CuO2Sn (P4mm, no. 99), -3% uniaxial strain along [100], other dimensions held; PBE+D3(BJ); mean nearest-neighbor separation: 2.008 Å; shortest O–neighbor distance in the first coordination shell: 1.916 Å; distance from O to its farthest first-shell neighbor: 1.962 Å